According to r2SCAN+rVV10, HfO2 (Pca2₁) doped with Ti at 25% of the cation sublattice (fully relaxed, single Hf24Ti8O64 SQS) (remark: not checked against measurements) has an isotropic aggregate bulk modulus, (K_V + K_R)/2 of 169 GPa and a modulus of rigidity (Hill average) of 105 GPa.
At the r2SCAN+rVV10 level, ZrO2 (Pca2₁) doped with Ti at 25% of the cation sublattice (fully relaxed, single Zr24Ti8O64 SQS) (remark: not checked against measurements; uncertain, as one strain is very soft) shows an isotropic aggregate bulk modulus, (K_V + K_R)/2 of 86 GPa and a modulus of rigidity (Hill average) of 64 GPa.
At the r2SCAN+rVV10 level, Mg-doped monoclinic Hf0.5Zr0.5O2 (P21/c) with 3.12% of cation sites doped, charge-compensating O vacancies on 1.56% of O sites and uncompensated O vacancies on a further 3.12% (fully relaxed, single Zr16Hf15MgO61 SQS) (remark: not checked against measurements) shows an isotropic aggregate bulk modulus, (K_V + K_R)/2 of 180 GPa and a modulus of rigidity (Hill average) of 91 GPa.
At the r2SCAN level, Hf0.5Zr0.5O2:(Nb,N) in the polar Pca2₁ phase, 12.5% cation-site Nb and 6.25% anion-site N (fully relaxed, single Hf14Zr14Nb4O60N4 SQS) (remark: not checked against measurements) shows an isotropic aggregate bulk modulus, (K_V + K_R)/2 of 209 GPa and a modulus of rigidity (Hill average) of 111 GPa.
According to LDA, polar orthorhombic (space group No. 29) HfO2 with Y on 6.25% of cation sites, compensating V_O on 1.56% and uncompensated V_O on 1.56% of O sites (fully relaxed, single Hf30Y2O62 SQS) (remark: not checked against measurements) has an isotropic aggregate bulk modulus, (K_V + K_R)/2 of 226 GPa and a modulus of rigidity (Hill average) of 107 GPa.
At the HSE06 level, nitrogen-doped polar orthorhombic Hf0.5Zr0.5O2 (space group Pca2_1), N on 9.38% of anion sites, compensating V_O on 4.69% of O sites (fully relaxed, single Hf16Zr16O55N6 SQS) (remark: not checked against measurements; the polar phase is strongly distorted; a more distorted form of the stress-free polar phase is lower) shows an isotropic aggregate bulk modulus, (K_V + K_R)/2 of 219 GPa and a modulus of rigidity (Hill average) of 97 GPa.
According to r2SCAN+rVV10, t-Hf0.5Zr0.5O2 (space group P42/nmc) co-doped with 3.12% La and 3.12% Sc on cation sites plus 1.56% compensating V_O per O site (fully relaxed, single Hf15Zr15LaScO63 SQS) (remark: not checked against measurements; the tetragonal cell is distorted, and is tetragonal only on average) has an isotropic aggregate bulk modulus, (K_V + K_R)/2 of 184 GPa and a modulus of rigidity (Hill average) of 70 GPa.
At the r2SCAN level, polar orthorhombic (Pca21) ZrO2 with C on 6.25% of the cation sites (stress-free, one quasi-random Zr30C2O64 cell) (remark: not checked against measurements) shows an isotropic aggregate bulk modulus, (K_V + K_R)/2 of 189 GPa and a modulus of rigidity (Hill average) of 91 GPa.